Sn₃S₄Se₂ [C2/m] | HSE06+D3(BJ) | formation energy -0.6 eV/atom